DFT results

(11$\bar{2}$0) PtPdF$_6$ surface (R$\bar{3}$, #148), 13.2 Å thick layer by GGA-PBE => CBM depth below vacuum 7.91 eV
(11$\bar{2}$0) AlBN$_2$ surface (P3m1, #156), 5.7 Å thick layer by r²SCAN => CBM depth below vacuum 2.47 eV
(11$\bar{2}$0) BiAgPI surface (R3m, #160), 8.1 Å thick layer by r²SCAN => CBM depth below vacuum 4.20 eV
Sn2S3Se (C2/m), sheet, 1 layer by PBE0 => CBM depth below vacuum 4.66 eV
brucite MgH$_2$O$_2$ (P$\bar{3}$m1, #164), freestanding sheet, 5L by HSE06@PBE => CBM depth below vacuum 0.85 eV
(100) ordered AgI$_{0.5}$Br$_{0.5}$ surface (P4/nmm, #129), 8.6 Å thick layer by HSE06@PBE => CBM depth below vacuum 4.07 eV
(11$\bar{2}$0) Al$_2$GaP$_3$ surface (P3m1, #156), 7.7 Å thick layer by GGA-PBEsol => CBM depth below vacuum 4.40 eV
(100) SnSi$_2$Ge$_3$ surface (I$\bar{4}$m2, #119), 8.1 Å layer with hydrogen surface passivation by GGA-PBE => CBM depth below vacuum 3.48 eV
RuCuAl (F-43m), (110) surface, 4.0 Å film by PW91 => CBM depth below vacuum 4.26 eV
ordered W$_{0.5}$Mo$_{0.5}$O$_3$ (Pmn2$_1$, #31), freestanding sheet, 2L by GGA-PBE => CBM depth below vacuum 7.64 eV
(0001) ilmenite-type NbLiO$_3$ surface (R$\bar{3}$, #148), 4.7 Å thick layer by HSE06@PBE => CBM depth below vacuum 1.76 eV [measured: NbLiO3 (R3c): electron affinity = 1.5 eV]
(001) rutile SnO$_2$ surface (P4$_2$/mnm, #136), 4.8 Å thick layer by revPBE+D3(BJ) => CBM depth below vacuum 6.01 eV [measured: SnO2 (P42/mnm): electron affinity = 4.45 eV]